First-principles data

Q: What does r2SCAN meta-GGA give for trigonal InGa3Al4N8 (space group P3m1, trigonal)?
A: The unit-cell edge length a is 3.182 angstrom, the lattice parameter c is 20.77 angstrom, the D_calc is 4.961 g/cm^3 and the average nearest-neighbor distance is 1.917 angstrom.

Task: estimate the DFT (PBEsol) result for GaAl2B2N5 (space group R3m) (-2.25% biaxial strain in the (0001) plane).
Answer: unit-cell edge length a 2.852 angstrom, lattice parameter c 36.16 angstrom, D_calc 4.213 g/cm^3, average nearest-neighbor distance 1.677 angstrom, minimum first-shell coordination distance d_min of N 1.503 angstrom and first-shell N bond distance (max.) 1.928 angstrom

Q: What does r2SCAN meta-GGA give for cubic NiAl2 (space group Fm-3m, cubic)?
A: The unit-cell edge length a is 5.636 angstrom, the D_calc is 4.180 g/cm^3, the average nearest-neighbor distance is 2.440 angstrom and the average distance from Al to its 4 nearest neighbors is 2.440 angstrom.

Q: What does r2SCAN meta-GGA give for RaSrSTe (space group R3m) (+1% uniaxial strain along [0001])?
A: The unit-cell edge length a is 4.672 angstrom, the lattice parameter c is 23.49 angstrom, the D_calc is 5.310 g/cm^3, the average nearest-neighbor distance is 3.242 angstrom, the minimum first-shell coordination distance d_min of Sr is 3.164 angstrom and the first-shell Sr bond distance (max.) is 3.331 angstrom.

Q: What does DFT (PBEsol) give for rhombohedral ReAgF6 (space group R-3, rhombohedral) (remark: doubtful)?
A: The unit-cell edge length a is 5.392 angstrom.

Q: What does r2SCAN meta-GGA give for orthorhombic Al4PAs3 (space group Pmm2, orthorhombic) (ε_[001] = -4.5%, uniaxial)?
A: The unit-cell edge length a is 4.040 angstrom, the lattice parameter b is 8.082 angstrom, the lattice parameter c is 5.365 angstrom, the D_calc is 3.447 g/cm^3, the average nearest-neighbor distance is 2.406 angstrom and the minimum first-shell coordination distance d_min of As is 2.438 angstrom.

Q: What does r²SCAN+D3(BJ) give for monoclinic In3Ga3SSe5 (space group Cm, monoclinic)?
A: The unit-cell edge length a is 16.79 angstrom, the lattice parameter b is 3.845 angstrom, the lattice parameter c is 12.05 angstrom, the D_calc is 5.086 g/cm^3, the average nearest-neighbor distance is 2.487 angstrom and the angle between the a and c axes of the conventional cell is 124.6 degrees.

Q: What does r2SCAN meta-GGA give for rhombohedral LaAgZn2 (space group R-3m, rhombohedral)?
A: The unit-cell edge length a is 4.454 angstrom, the lattice parameter c is 15.27 angstrom, the D_calc is 7.169 g/cm^3 and the average nearest-neighbor distance is 2.782 angstrom.